When ScHfZrN3 (Imm2, No. 44) (elements: metals) is calculated with DFT (r2SCAN), the minimum swap energy ΔE_swap over pairs of unlike atoms is 0.00 eV.